| crystal | symmetry | system | theory | remark | result |
|---|---|---|---|---|---|
| pentatungsten trisilicide (W<sub>5</sub>Si<sub>3</sub>) | I4/mcm | vacancy-mediated Si self-diffusion jump, 2.47 Å hop between equivalent Si 4a sites, jump vector (0, 0, -0.5) in fractional coordinates | r2SCAN + a wind-force scattering model | this method missed its lab check; its sign is often wrong in transition metals | electron-wind coefficient K, the wind's effective charge times the resistivity (negative if pushed along the electron flow) (current along the jump) 27 μΩ cm |
| WSi2 | I4/mmm | jump of one host W atom into a neighboring W vacancy, 3.21 Å jump with fractional vector 0, -1, 0 | LAK + a wind-force scattering model | the same calculation in r2SCAN missed its lab check; the scattering model may not suit this case; its sign is often wrong in transition metals | electron-wind coefficient K, the wind's effective charge times the resistivity (negative if pushed along the electron flow) (current along the jump) -3022 μΩ cm |
| Ru | P63/mmc | jump of one solute Hf atom into a neighboring Ru vacancy, 2.64 Å jump with fractional vector 0.33, 0.67, 0.5 | RPBE + a wind-force scattering model | the same calculation in r2SCAN missed its lab check; its sign is often wrong in transition metals | electron-wind coefficient K, the wind's effective charge times the resistivity (negative if pushed along the electron flow) (current along the jump) 82 μΩ cm |
| copper dialuminide (CuAl<sub>2</sub>) | I4/mcm | vacancy-mediated Al self-diffusion jump, jump vector (0.18, 0.18, -0.5) in fractional coordinates, jump length 2.85 Å | r2SCAN + a wind-force scattering model | this method missed its lab check | electron-wind coefficient K, the wind's effective charge times the resistivity (negative if pushed along the electron flow) (current along the jump) -92 μΩ cm; electron-wind coefficient K, the wind's effective charge times the resistivity (negative if pushed along the electron flow) (current along c) -94 μΩ cm; electron-wind coefficient K, the wind's effective charge times the resistivity (negative if pushed along the electron flow) (current across c) -87 μΩ cm |
| NiAl<sub>3</sub> | Pnma | vacancy-mediated Al self-diffusion jump, migration between crystallographically equivalent aluminum sites (8d) 2.73 Å apart, Δr = (0.16, 0.11, 0.5) in reduced coordinates | LAK + a wind-force scattering model | the same calculation in r2SCAN missed its lab check; the calculated sign isn't robust; its sign is often wrong in transition metals | electron-wind coefficient K, the wind's effective charge times the resistivity (negative if pushed along the electron flow) (current along the jump) -18 μΩ cm |
| ditantalum silicide (Ta<sub>2</sub>Si) | I4/mcm | vacancy-mediated Ta self-diffusion jump, jump vector (0.33, -0.33, 0) in fractional coordinates, jump length 2.85 Å | PBEsol + a wind-force scattering model | the same calculation in r2SCAN missed its lab check; its sign is often wrong in transition metals | electron-wind coefficient K, the wind's effective charge times the resistivity (negative if pushed along the electron flow) (current along the jump) 250 μΩ cm |
| TiAl<sub>2</sub> | Cmmm | vacancy-mediated Al self-diffusion jump, Al(2b) → Al(2d) hop, 2.8 Å, fractional jump vector (0.5, 0, 0.5), a < b | PBEsol + a wind-force scattering model | the same calculation in r2SCAN missed its lab check; the scattering model may not suit this case; its sign is often wrong in transition metals | electron-wind coefficient K, the wind's effective charge times the resistivity (negative if pushed along the electron flow) (current along the jump) -100 μΩ cm |
| dihafnium silicide (Hf<sub>2</sub>Si) | I4/mcm | vacancy-mediated Si self-diffusion jump, jump vector (0, 0, -0.5) in fractional coordinates, jump length 2.59 Å | r2SCAN + a wind-force scattering model | this method missed its lab check; the scattering model may not suit this case; its sign is often wrong in transition metals | electron-wind coefficient K, the wind's effective charge times the resistivity (negative if pushed along the electron flow) (current along the jump) 352 μΩ cm |
| copper (Cu) | Fm-3m | exchange of a solute Pd atom with a neighboring Cu vacancy, jump vector (0, 0.5, 0.5) in fractional coordinates, jump length 2.53 Å | r2SCAN + a wind-force scattering model | this method missed its lab check | electron-wind coefficient K, the wind's effective charge times the resistivity (negative if pushed along the electron flow) (current along the jump) -120 μΩ cm |
| rhodium silicide (RhSi) | Pnma | vacancy-mediated Si self-diffusion jump, jump vector (-0.5, 0, -0.39) in fractional coordinates, jump length 3.71 Å | RPBE + a wind-force scattering model | the same calculation in r2SCAN missed its lab check; may be far off, as the crystal has few carriers; the calculated sign isn't robust; its sign is often wrong in transition metals | electron-wind coefficient K, the wind's effective charge times the resistivity (negative if pushed along the electron flow) (current along the jump) -128 μΩ cm |
| molybdenum (Mo) | Im-3m | exchange of a solute Pt atom with a neighboring Mo vacancy, jump vector (0.5, 0.5, 0.5) in fractional coordinates, jump length 2.73 Å | r2SCAN + a wind-force scattering model | this method missed its lab check; its sign is often wrong in transition metals | electron-wind coefficient K, the wind's effective charge times the resistivity (negative if pushed along the electron flow) (current along the jump) -183 μΩ cm |
| aluminum (Al) | Fm-3m | exchange of a solute Nb atom with a neighboring Al vacancy, jump vector (0, 0.5, 0.5) in fractional coordinates, jump length 2.83 Å | PBEsol + a wind-force scattering model | the same calculation in r2SCAN missed its lab check | electron-wind coefficient K, the wind's effective charge times the resistivity (negative if pushed along the electron flow) (current along the jump) -1237 μΩ cm |
| Ag | Fm-3m | jump of one solute In atom into a neighboring Ag vacancy, 2.9 Å jump with fractional vector 0, 0.5, 0.5 | LAK + a wind-force scattering model | the same calculation in r2SCAN missed its lab check | electron-wind coefficient K, the wind's effective charge times the resistivity (negative if pushed along the electron flow) (current along the jump) -328 μΩ cm |
| tungsten (W) | Im-3m | exchange of a solute V atom with a neighboring W vacancy, jump vector (0.5, 0.5, 0.5) in fractional coordinates, jump length 2.74 Å | r2SCAN + a wind-force scattering model | this method missed its lab check; the calculated sign isn't robust; its sign is often wrong in transition metals | electron-wind coefficient K, the wind's effective charge times the resistivity (negative if pushed along the electron flow) (current along the jump) 19 μΩ cm |
| trimolybdenum silicide (Mo<sub>3</sub>Si) | Pm-3n | vacancy-mediated Si self-diffusion jump, jump vector (0.5, 0.5, 0.5) in fractional coordinates, jump length 4.23 Å | PBEsol + a wind-force scattering model | the same calculation in r2SCAN missed its lab check; the scattering model may not suit this case; its sign is often wrong in transition metals | electron-wind coefficient K, the wind's effective charge times the resistivity (negative if pushed along the electron flow) (current along the jump) 110 μΩ cm |
| nickel monosilicide (NiSi) | Pnma | vacancy-mediated Ni self-diffusion jump, jump vector (-0.5, 0, 0.12) in fractional coordinates, jump length 2.64 Å | PBEsol + a wind-force scattering model | the same calculation in r2SCAN missed its lab check; its sign is often wrong in transition metals | electron-wind coefficient K, the wind's effective charge times the resistivity (negative if pushed along the electron flow) (current along the jump) -204 μΩ cm |